DFT results

When Sc₂In₂AlN₅ (space group C2/m, no. 12) (+1.5% axial strain in the [010] direction) is calculated with DFT (PBEsol), the calculated lowest direct bandgap is 1.563 eV.